Simulation summary

1. clean NiAl(110) surface, ordered monolayer of the phosphonic acid C18H39O3P (R-PO(OH)2 → RPO3* + H2, R = octadecyl), 4.33 molecules per nm², 1 per cell: rev-vdW-DF2 number of gauche dihedrals in the tail chains 0 per cell, average number of bonds to the surface 4 per molecule, average O–Al bond length (molecule–surface) 1.90 Å, O–Ni adsorption bond length (O of the molecule, Ni of the surface) 2.09 Å
2. Y segregant at the N-terminated Cu(111)/TiN(111) coincidence interface, one solute atom per 0.66 nm², matched at 4:3 surface cells, rotated by 30°, TiN strained by -2.4% and -2.4%: PBEsol (remark: the same calculation in r2SCAN missed its lab check; an idealized interface, with no sites tried inside the TiN; may depend strongly on the coverage; the two sides sheared, so it depends on the coverage) Δ(2γ_int) per solute atom in the Rice-Wang model, solute on the Cu fracture surface (negative = embrittling) 0.73 eV
3. antipolar orthorhombic (Pbca) HfO2 with Sr on 6.25% of the cation sites and W on 6.25% of the cation sites, stress-free, one quasi-random Hf28Sr2W2O64 cell: HSE06 on r²SCAN+rVV10 geometries (remark: not checked against measurements) calculated bandgap (counting any defect levels) 3.72 eV
4. wurtzite AlN in No. 186, Ga_{Al}–Hf_{Al} pair, charge -1, atom: Hf with 4 N at 2.02 to 2.19 Å, part of the defect: r²SCAN ΔSCF (remark: such values missed their lab check, which had only other elements; the frozen core may make Hf's shifts 10 to 20% too large) ΔEB(Hf 4f) relative to Hf_Al (q = +1) -1.83 eV, initial-state contribution to the Hf 4f core-level shift relative to substitutional Hf on the Al site in charge state +1 -1.53 eV, final-state screening term in ΔEB(Hf 4f) relative to Hf_Al(q = +1) -0.30 eV
5. InGaZnO4 (space group R3m) with 4% Zr substitution on the Zn sublattice (4.9×10²⁰ cm⁻³), crystal with Ga and Zn in separate layers, periodic array of neutral dopants, at the undoped r2SCAN lattice, no spin-orbit coupling: r2SCAN (remark: not checked against measurements) EF − E_CBM 1.117 eV
6. amorphous SiO2 with 1.4 free OH per nm², etch step (*O)2SiF2 + HF(g) → (*O)SiF3 + *OH (HF breaking the Si-O back bond; once the site has reacted with 1 HF), at the Si that starts bonded to F at 1.58, F at 1.58, O at 1.59 and O at 1.61 Å, whose 1.59 Å bond breaks, 1.45 nm² cell: r²SCAN+rVV10 (remark: one patch of a glass that a learned potential made; one site of one small amorphous model; the surface is metastable, as it has a lower form) E_HOMO (slab, before reaction, vs. vacuum) -8.19 eV, slab LUMO energy vs. vacuum before the reaction step -2.19 eV
7. the reaction SiH3Cl* → SiH3* + Cl* on Si-terminated MnP-type RhSi(011) (axes b < a < c) precovered with 8.8 Cl per nm², 1.58 nm² cell: RPBE//rev-vdW-DF2 (remark: not checked against measurements) surface reaction energy ΔE, each adsorbate in its own cell 0.91 eV
8. amorphous InGaZnO4 of low density (5.53 g/cm³), O atom (bonded to 1 In and 2 Ga; 3.13 Å from the defect) at an O vacancy holding two H (charge 0; as two H on metals; the missing O was bonded to 3 In and 1 Ga; nearest metals Ga at 1.9 Å, In at 2.3 Å, In at 2.4 Å, In at 2.8 Å and Zn at 3.3 Å): HSE06 on r²SCAN geometries (remark: such values missed their lab check; a learned potential made the glass; includes a lasting rearrangement of the glass) NQCC C_Q for ¹⁷O 4.45 MHz
9. hexagonal La2O3(0001) + 0.8 HBr/nm² (adsorbed on the bare surface), reaction HBr(g) → HBr(surface, split or whole), 1.20 nm² cell: HSE06//r²SCAN+rVV10 (remark: not checked against measurements) mean differential reaction energy over the range from zero to this coverage -1.89 eV
10. 4H-SiC(000-1) fully terminated with H, one per surface C atom, etch step (*Si)3CH + Br(g) → (*Si)3C• + HBr(g) (Br• taking H), 0.98 nm² cell: rev-vdW-DF2//r²SCAN+rVV10 (remark: not checked against measurements; on the hexagonally stacked one of this polytype's two terraces; without the halogen atom's spin-orbit coupling) overall reaction energy, separated reactants to separated products 0.40 eV
11. the product complex of the gas-phase ligand exchange Cu(acac)2 + Al(CH3)3 → Cu(acac)(CH3) + Al(acac)(CH3)2, doublet; acac: acetylacetonate: ωB97M-V//ωB97X-D3(BJ) (remark: not checked against measurements) ΔH_298 with respect to the isolated reactants -148.0 kJ mol⁻¹
12. BAs in No. 216, under a constant hydrostatic pressure of 4 GPa, in tension along [100], other stresses relaxed, stress and strain counted from the hydrostatic state: r2SCAN tensile Cauchy stress σ at a strain of 15% 38.6 GPa, tensile Cauchy stress σ at a strain of 17.5% 43.7 GPa, tensile Cauchy stress σ at a strain of 20% 48.3 GPa, tensile Cauchy stress σ at a strain of 22.5% 52.0 GPa, tensile Cauchy stress σ at a strain of 25% 54.7 GPa, tensile Cauchy stress σ at a strain of 27.5% 56.6 GPa
13. B3 AlAs, Te_{As}–H_{i} pair, charge 0: r2SCAN (remark: such values missed their lab check; one k-point can split like atoms by about 0.3 eV) initial-state contribution to the As 3d XPS binding-energy shift from the pristine crystal, averaged over 3 atoms 2.5 Å from the defect centre -0.13 eV, initial-state contribution to the As 3d XPS binding-energy shift from the pristine crystal, averaged over 3 atoms 4.7 Å from the defect centre -0.12 eV, initial-state As 3d core-level shift ΔEB with respect to the perfect crystal for the atom at 4.8 Å from the defect centre 0.08 eV, initial-state As 3d core-level shift ΔEB with respect to the perfect crystal for the atom at 6.1 Å from the defect centre -0.13 eV
14. transformation of SiF3(OHf(OH)3) into SiF3(OH) and Hf(OH)4 by reaction with H2O under aqueous conditions, undissociated molecules at 1 mol/L in pure water, no explicit solvent: PBE0-D3(BJ)/SMD//B3LYP-D4 (remark: checked against only a few measurements) ΔrG(25 °C) 28.3 kJ mol⁻¹
15. extra oxygen atom in an interstitial position near the boundary between HfO2 (amorphous) and WSe2 (monolayer), 0.2 Å into the monolayer WSe2 from interface 1, bonded to 1 Hf + 1 Se at charge 0, bonded to 3 Hf at charge -2: TASK (remark: one site in one model; the defect moves or rebonds away from this site; its depth differs with its charge; the same calculation in HSE06 missed its lab check) effective electron correlation energy, U_eff, of the defect in charge state -1 -3.14 eV
16. tetragonal rutile SnO2, Cr_{Sn} defect, net spin 2 μB at charge +2 and 1 μB at charge +1: HSE06 (remark: the spin is unsure; such values missed their lab check) effective mode energy in charge state +2, one-dimensional +2/+1 configuration coordinate 26 meV, E_rel (q = +1, from the q = +2 geometry) 1.22 eV, S (q = +1, from the q = +2 geometry) 39, effective mode energy in charge state +1, one-dimensional +2/+1 configuration coordinate 26 meV, full width at half maximum of the emission band at 0 K for electron capture at charge +2 0.49 eV
17. monoclinic ZrO2, Si_{Zr}–Ti_{Zr} pair, charge +1, spin 1/2, about C1 symmetry, nucleus: Si with 4 O at 1.64 to 1.68 Å, part of the defect, 2.83 Å from the atom with the most spin: HSE06 (remark: a lower, rearranged state exists; the isotropic part lacks core polarization) eigenvalue of A(²⁹Si) closest to zero 18.3 MHz, intermediate-magnitude principal value of the ²⁹Si hyperfine tensor 19.1 MHz, silicon-29 hyperfine interaction along the principal axis of strongest coupling 20.8 MHz
18. the gas-phase dissociative electron attachment e⁻ + ZnMe(OAc) → Zn(OAc)⁻ (rearranged) + CH3: CCSD(T)//ωB97X-D3(BJ) (remark: not checked against measurements) thermodynamic threshold (T = 0 K) 1.46 eV
19. a-InGaZnO (In:Ga:Zn = 1:2:1), O atom (neighbours Ga at 1.89 Å (which has 5 O), Ga at 1.89 Å (5 O), Zn at 1.98 Å (4 O)), defect-free, quenched sample 8, 1 eV broadening, energy scale calibrated to ZnO's measured peak: r²SCAN with half a core hole (remark: not checked against measurements; a learned potential made the glass) O K-edge XANES peak height (absolute cross section, peak 1 of 2) 1.29 Mb, O K-edge XAS intensity at the top of peak 2 of 2 (as a cross section) 0.88 Mb
20. amorphous Ga-Zn-O with Ga:Zn = 1:5, O atom (neighbours Ga at 1.82 Å (which has 4 O), Zn at 1.93 Å (4 O), Zn at 1.96 Å (3 O); 2.5 Å from the defect) at an O vacancy (charge 0; the missing O was bonded to 1 Ga and 3 Zn; nearest metals Zn at 1.5 Å, Zn at 1.6 Å, Zn at 1.6 Å, Ga at 2.6 Å and Zn at 3.2 Å): r²SCAN ΔSCF (remark: not checked against measurements; a learned potential made the glass) oxygen 1s core-level binding energy minus its mean value in the film without defects -0.70 eV
21. ordered Ga0.875Al0.125As in No. 216, Zr_{Ga} defect, an ordered alloy, on the 24g site with 4 As neighbours at a mean 2.46 Å, with the pure elements as reservoirs: HSE06 (remark: a hybrid suits this metal reservoir poorly; not checked against measurements) defect formation energy E^f for a mid-gap Fermi level 0.63 eV, preferred defect charge q with the electron chemical potential at mid-gap 1 e, defect formation energy at the valence band maximum (q = +1) -0.12 eV, defect formation energy at the valence band maximum (q = 0) 0.96 eV
22. transition state of the first step in aqueous-phase Sc-N cleavage of the ScN model compound ScF2(H2O)-NHSc(OH)2(H2O) by F⁻, 3 further explicit waters, etchant at 1 mol/L, a path on which the metal first binds the new group; at this point: Sc-F forms: B3LYP-D4/C-PCM interatomic distance r(Sc-N) for the bond to the departing group 2.227 Å, imaginary frequency magnitude 114 1/cm, r(Sc–F, forming) 2.658 Å, angle between the incoming and leaving groups at the reaction center 77 degrees
23. Br-loss step SiBr2* → SiBr* + Br* on the ScSi(010) slab (Sc/Si-terminated, bulk cell edges c < a < b): RPBE//rev-vdW-DF2 (remark: not checked against measurements; an adsorbate has partly split) surface reaction energy ΔE, each adsorbate in its own cell -1.34 eV
24. [Cr(C10H12N2O8)]⁻(aq), octahedral, quartet, ligand bound by 2 amine N and 4 carboxyl O; ligand, in any protonation state: ethylenediaminetetraacetate: ωB97M-V/SMD//B3LYP-D4 with 12 explicit outer waters net IAO charge on the outer-sphere waters -0.46 e